First-principles data

We ran HISS on the Co-Ga-Al compound Co6GaAl5 [Cmmm] (+1% (001) biaxial strain) and found that its calculated band-gap energy is 0.0 eV.